- LiYPt2Ga2 in P-3m1, #164: r2SCAN meta-GGA 400–700 nm absorption cross section per volume of a sphere in water in the small-particle limit 25 μm²/μm³, 700–1350 nm absorption cross section per volume of a sphere in water in the small-particle limit 5.4 μm²/μm³
- Ti2Pd8Ge in Immm, #71: r2SCAN meta-GGA 400–700 nm absorption cross section per volume of a sphere in water in the small-particle limit 9.5 μm²/μm³, 700–1350 nm absorption cross section per volume of a sphere in water in the small-particle limit 3.3 μm²/μm³